{"formula": "amorphous InGaZnO₄ cooled from the melt at 270 K/ps", "case": "In atom (with a share of the trapped electrons; neighbours O at 2.07, 2.09 and 2.21 Å; nearest metal Zn at 2.63 Å; 1.83 Å from the defect) at an O vacancy holding one H (charge -1; as H on metal; the missing O was bonded to 2 In, 1 Ga and 1 Zn; nearest metals Zn at 1.8 Å, In at 1.8 Å, Ga at 1.9 Å, In at 2.7 Å and Ga at 3.3 Å)", "xc": "r2SCAN meta-GGA", "remark": "not checked against measurements; a learned potential made the glass; it may ionize in a larger cell; metals trap two of the electrons, and in HSE06 such forms are almost never as stable as charge +1; includes a lasting rearrangement of the glass; without the cell's charged background, about 0.2 eV higher per unit of positive charge; with the core hole its sign may differ", "initial-state In 1s binding energy relative to the average for indium in the defect-free film [eV]": -0.43, "In 1s binding energy shift in the initial-state approximation, relative to the same atom without the defect [eV]": -0.13}
{"formula": "wurtzite-type Ga₀.₇₅Sc₀.₂₅N with yttrium substituted on 4.17% of the cation sites", "case": "zero stress, single Ga₃₄Sc₁₂Y₂N₄₈ SQS, lowest-energy unconstrained switching path found, 48 f.u. reversed", "xc": "HSE06 on r2SCAN+rVV10 geometries", "remark": "not checked against measurements", "ferroelectric switching energy barrier [meV per formula unit]": 79.3}
{"formula": "amorphous 2:1:1 indium-gallium-zinc oxide", "case": "O atom (neighbours Ga at 1.81 Å (which has 4 O), Zn at 1.93 Å (4 O), In at 2.12 Å (6 O)), quench 4, defect-free, rearranged to lower energy, 1 eV broadening, energies calibrated to expt. ZnO peak", "xc": "r2SCAN with half a core hole", "remark": "such values missed their lab check; a learned potential made the glass", "rising-edge energy at 0.25 Mb in the O K-edge absorption spectrum [eV]": 532.10, "centroid energy of the O K-edge absorption spectrum between 528 and 548 eV [eV]": 538.73, "photon energy hν of the single maximum in the O K-edge photoabsorption cross-section [eV]": 534.9}
{"formula": "HfZrO4", "sg": "Pc", "case": "F on O's site next to interstitial H, polar orthorhombic phase, Hf and Zr in alternate (001) planes, charge -1, spin 1/2, on the O site with 1 Hf and 2 Zr at a mean 2.11 Å, about C1 symmetry, nucleus: Hf with 7 O at 2.04 to 2.25 Å, 3.45 Å from the atom with the most spin", "xc": "r2SCAN on HSE06 geometries", "remark": "hardly checked against measurements for such a metal; this charge is never the stable one; the isotropic part lacks core polarization", "¹⁷⁷Hf isotropic hyperfine parameter a_iso [MHz]": 16.2, "axial hyperfine constant b of hafnium-177 with A∥ = a + 2b [MHz]": -0.28}
{"formula": "amorphous Si₄₀O₇₀ (SiOₓ, x = 1.75)", "case": "reaction Si-O + NH3 → Si-NH2 + H-O of one molecule with one Si-O bond, one bond selected for low E_TS, r = 1.63 Å, CN(attacked Si) = 4 O, CN(leaving O) = 2 Si, θ(Si–O–Si) = 140°", "xc": "r2SCAN on r2SCAN+rVV10 geometries", "remark": "the same calculation in r2SCAN+rVV10 missed its lab check on reaction energies; the glass is a bond-switching model", "reaction energy ΔE referenced to the isolated molecule and the bare glass, negative if favorable [eV]": 0.19}
{"formula": "gas-phase dissociative ionization e⁻ + WCp2H2 → WCp2H⁺ + H + 2 e⁻", "xc": "B2GP-PLYP-D3(BJ)//ωB97X-D3(BJ)", "remark": "not checked against measurements", "thermochemical reaction threshold ΔE(0 K) [eV]": 9.12}
{"formula": "aluminum–tin neutral-atom pair in isolation", "case": "lowest electronic state found, relative to the separated-atom limit", "xc": "scalar-relativistic PBE0", "remark": "not checked against measurements; the basis may hold a barely bound electron too tightly", "pair interaction energy at an interatomic distance of 0.4 Å [eV]": 2313.3}
{"formula": "RuAl", "sg": "Pm-3m", "case": "randomly placed interstitial C atoms, 6.1 per 100 lattice sites, atoms at rest, averaged over directions", "xc": "LDA + Kubo-Greenwood on PBEsol geometries", "remark": "not checked against measurements", "electrical resistivity in the T → 0 limit [micro-ohm cm]": 28.9, "ρ_res/c (c = defect concentration) [μΩ cm per % of sites]": 4.7}
{"formula": "Cl solute atom at the Σ3 (112) symmetric tilt grain boundary about [1-10] in fcc Cu", "case": "1 solute atom per 0.63 nm²", "xc": "RPBE", "remark": "only its sign in r2SCAN was checked against measurements", "Rice-Wang change in cleavage work per impurity atom (negative when embrittling), impurity at its minimum-energy site on either cleaved surface [eV]": -3.23}
{"formula": "gas-phase dissociation Ta(NtBu)(NEtMe)3 → Ta(NEtMe)3 + NtBu", "xc": "r2SCAN-D4//ωB97X-D3(BJ)", "remark": "not checked against measurements", "bond cleavage energy at 0 K [eV]": 6.16}
{"formula": "gas-phase dissociation PHMe⁺ → PMe⁺ + H", "xc": "ωB97M-V//ωB97X-D3(BJ)", "remark": "not checked against measurements", "dissociation energy D_0 [eV]": 3.35}
{"formula": "NH on Se's site in free-standing monolayer 2H-WSe2", "xc": "rev-vdW-DF2", "charge state with the lowest formation energy at midgap E_F [e]": 0.00}